Calculated properties

With ωB97M-V//ωB97X-D3(BJ), we obtain for the gas-phase dissociative electron attachment e⁻ + Co(acac)2 → Co(acac) + acac⁻ (acac: acetylacetonato) (remark: not checked against measurements) a reaction threshold energy from thermochemistry at 0 K of 1.84 eV.
With CCSD(T)//ωB97X-D3(BJ), we obtain for Rh(CO)<sub>2</sub>⁺ formation from gas-phase RhH(CO)<sub>2</sub> (e⁻ + RhH(CO)<sub>2</sub> → Rh(CO)<sub>2</sub>⁺ + H + 2e⁻) (remark: not checked against measurements; a ground state's spin is unsure) a reaction threshold energy from thermochemistry at 0 K of 10.77 eV.